Simulation summary

tetragonal BaVN$_2$ (P4/nmm, no. 129)
functional: HSE06
minimum optical phonon frequency ω$_{min}$ at the Γ point (imaginary modes negative): -242.2 cm⁻¹

tetragonal rubidium aluminate (I$\bar{4}$2d, no. 122)
functional: r²SCAN+D3(BJ)
theoretical energy gap: 4.84 eV

trigonal SrSbPO$_6$ (P312, no. 149)
functional: optPBE-vdW
minimum optical phonon frequency ω$_{min}$ at the Γ point (imaginary modes negative): 130.7 cm⁻¹

hexagonal Au$_3$Ag$_2$In (P$\bar{6}$m2, no. 187), shear strain of +0.75% between the [11$\bar{2}$0] and [0001] directions
functional: BEEF-vdW
electronic density of states near the Fermi level (within about 0.2 eV): 0.292 states/eV per atom
elastic strain energy: 0.078 meV/atom
shearing stress (τ): 0.162 GPa

calcite (calcium carbonate), 5 GPa
functional: PBEsol
compression modulus: 104 GPa
measured: CaCO3 (calcite, R-3c) at ambient pressure: bulk modulus = 76.8 GPa (isotropic polycrystalline average)

rhombohedral BaPt$_4$O$_8$ (R$\bar{3}$m, no. 166)
functional: PBEsol+SOC
remark: doubtful: a missing or small moment may come from starting with too little spin, or none
electronic density of states near the Fermi level (within about 0.4 eV): 0.680 states/eV per atom

trigonal TeP$_2$O$_6$F$_2$ (P$\bar{3}$, no. 147), ε$_{biax}$ = +0.5% in the (0001) plane
functional: rVV10
volume: 14.6 Å^3/atom

Hf4Te3Se (C2)
functional: N12-SX
theoretical energy gap: 0.00 eV

InGa6P7 (R3m), +1% biaxial strain in the (0001) plane
functional: HSE06
a-axis length: 3.945 Å
unit cell dimension c: 66.87 Å
D$_{calc}$: 4.145 g/cc
mean nearest-neighbor separation: 2.378 Å
min. In–1NN distance: 2.481 Å
longest In–X distance (X = first-shell neighbor): 2.548 Å

trigonal In$_2$Ga$_2$Sb$_3$As (P3m1, no. 156), biaxially strained by +3% in the (0001) plane, cell otherwise fixed
functional: PET-MAD-S 1.6 (machine-learned potential)
minimum optical phonon frequency ω$_{min}$ at the Γ point (imaginary modes negative): 33.06 cm⁻¹

cubic Ta$_3$In (Pm$\bar{3}$n, no. 223)
functional: LDA
electronic density of states near the Fermi level (within about 0.2 eV): 1.378 states/eV per atom

zircon-type LuVO4 (I41/amd), +2.4% uniaxial strain along [001]
functional: TASK
theoretical minimum direct energy gap: 3.724 eV
measured: unstrained LuVO4 (I41/amd): band gap = 3.8 eV (single crystal)

triclinic ZrTeSe$_2$S$_2$ (P$\bar{1}$, no. 2)
functional: PET-MAD-S 1.6+D3(BJ) (machine-learned potential)
volume: 25.3 Å^3/atom

monoclinic K$_3$RbGe$_2$As$_4$ (Cm, no. 8), [100] axis strained uniaxially by +1%
functional: r2SCAN
longest Rb–X distance (X = first-shell neighbor): 3.643 Å
⟨ε$_⊥$⟩: -0.231 %

rhombohedral Be$_2$CdZn$_2$S$_5$ (R3m, no. 160), ε$_{biax}$ = +3% in the (11$\bar{2}$0) plane
functional: M06-SX
theoretical energy gap: 2.96 eV

monoclinic Sr$_2$MgIn$_3$ (Cm, no. 8)
functional: PBEsol
volume: 29.1 Å^3/atom